When a free-standing (001) film of 6 cation layers cut from polar orthorhombic (Pca21) HfO2 (polar axis c, 1×2 cell, with 2 × (OH⁻ added on the positive face and H⁺ added on the negative face), doped with 2 N for O and 1 O vacancy per 52 Å² cell, dopants in the middle layers) is calculated with PBEsol on r2SCAN+rVV10 geometries (remark: not checked against measurements; the doped film is only metastable; includes a rearrangement of a face), the reaction energy for N doping by NH$_{3}$ with H$_{2}$O given off is 2.739 eV per N.